DFT results

Compound; Case; Method; Remark; Result
adsorbed Si2Cl6 on the Si-terminated (10-12) surface of TaSi2 at a preadsorbed Si coverage of 11.8 atoms nm⁻²; 1.53 nm² of surface per periodic cell; rev-vdW-DF2; this method missed its lab check on clean surfaces; "surface binding energy of the adsorbate, Eb (negative if bound) -0.68 eV; adsorption energy relative to that on the clean surface (positive = destabilized) -0.16 eV"
Si2H6 adsorbed on Rh(111) precovered with 1.3 hfac per nm²; 1.57 nm² cell, hfac: hexafluoroacetylacetonate; RPBE//rev-vdW-DF2; "the same calculation in rev-vdW-DF2 missed its lab check on clean surfaces; it may split as it lands"; surface binding energy of the adsorbate, Eb (negative if bound) 0.12 eV